DFT results

| Formula | Case | Functional | Remark | Result |
|---|---|---|---|---|
| reaction Rh(acac)(CO)2* → Rh(acac)(CO)* + CO* on Rh(111) precovered with 5.1 H per nm² | 1.57 nm² cell, acac: acetylacetonate | RPBE//rev-vdW-DF2 | - | activation barrier relative to the adsorbed reactant 0.29 eV; transition-state energy relative to the gas-phase reactant -0.38 eV; coverage-induced shift of the transition-state energy from its clean-surface value, both relative to the gas phase 0.06 eV |
| the reaction CHCHCHCHC* → CCHCHCHC* + H* on Ru(0001) | - | optB88-vdW//rev-vdW-DF2 | the same calculation in rev-vdW-DF2 missed its lab check | activation barrier relative to the adsorbed reactant 0.17 eV |
| dissociation of adsorbed NH into adsorbed H and N on Ir(111) | - | rev-vdW-DF2 | this method missed its lab check | activation barrier relative to the adsorbed reactant 1.19 eV |
| MoO2Cl2* dissociation to MoO2Cl* + Cl* on Cl/Mo(110) with an initial coverage of 8.0 Cl atoms/nm² | in-plane cell area 1.12 nm² | RPBE//rev-vdW-DF2 | the layer rearranges into a higher form than its reference, and a lower one may exist; the reactant is unbound in this method, so this means little | activation barrier relative to the adsorbed reactant 0.44 eV |
| reaction HCl* → Cl* + H* on Si-terminated CoSi2(111) precovered with 2.0 Co(Cp) per nm² | in-plane cell area 1.49 nm² | rev-vdW-DF2 | this method missed its lab check on clean surfaces' barriers; the barrier may be too low, as DFT didn't follow the whole path | activation barrier relative to the adsorbed reactant 0.03 eV; E_TS − E(separately adsorbed products) 1.05 eV |
| cleavage of hydrogen from surface-bound N(CH3)2, with CH3NCH2 and H both staying adsorbed, on C54-TiSi2(111) terminated by silicon | - | rev-vdW-DF2 | this method missed its lab check | activation barrier relative to the adsorbed reactant 1.20 eV |
| the reaction CH2N* → HCN* + H* on Si-terminated NbSi2(10-12) | - | r2SCAN+rVV10//rev-vdW-DF2 | the same calculation in rev-vdW-DF2 missed its lab check; the surface itself rearranges | activation barrier relative to the adsorbed reactant 1.32 eV |
| the reaction TiF3* → TiF2* + F* on N/Ti-terminated TiN(100) | - | rev-vdW-DF2 | this method missed its lab check | activation barrier relative to the adsorbed reactant 1.39 eV |